With DFT-PBEsol, we obtain for Zn2SnTe4 (I-4) a second-order elastic constant C33 of 48.29 GPa, a second-order elastic constant C44 of 24.59 GPa, a Poisson's ratio (Hill) of 0.258, a longitudinal wave velocity of the polycrystalline aggregate of 3.150 km s⁻¹, a polycrystalline shear wave velocity of 1.800 km s⁻¹ and an elastic Debye temperature θ_D of 189.9 K.

Calculations on Zr₂Ge (I4/mcm) with DFT (LDA) yield a second-order elastic constant C33 of 249.6 GPa, a second-order elastic constant C44 of 114.7 GPa, a Poisson's ratio (Hill) of 0.222, a longitudinal wave velocity of the polycrystalline aggregate of 5.880 km s⁻¹, a polycrystalline shear wave velocity of 3.517 km s⁻¹ and an elastic Debye temperature θ_D of 434.8 K.